DFT results

Co6 Mo1 V1 (P-6m2) was studied in DFT-r2SCAN, where its formation energy equals 0.0 eV per atom.